We ran vdW-DF2 on rhombohedral KBrCl2 [No. 166] and found that its θD from the mean sound velocity is 122.0 K.